Computed values

chlorine-on-oxygen substitutional defect in amorphous indium-gallium-zinc oxide (In:Ga:Zn molar ratio of 5:1:6), first shell of the O site before the defect is introduced: Ga at 1.82 Å, In at 2.13 and 2.19 Å by HISS (remark: a learned potential made the glass; not checked against measurements; one site in one model) → reaction energy ΔE for V_O (charge 0) + ½Cl2 → filled site (charge +1) with E_F at the conduction band minimum (negative if favourable) -2.31 eV, reaction energy ΔE for V_O (charge +2) + ½Cl2 → filled site (charge +1) with E_F at the conduction band minimum (negative if favourable) -1.78 eV